PBEsol gives a supported Al_5 cluster on bare c-TaN(100) with a distorted substrate (lowest-energy structure lying parallel to the surface) (remark: a soft, vacancy-free slab, unlike the real crystal) a shortest Al-Al distance within the cluster of 2.88 Å, a shortest distance to a surface N atom of 1.97 Å, a net Bader charge on the cluster of 2.45 e, a net Hirshfeld spin moment on the cluster of 0.0 μB and an adhesion energy against the free cluster frozen in this shape (positive if bound) of 11.34 eV.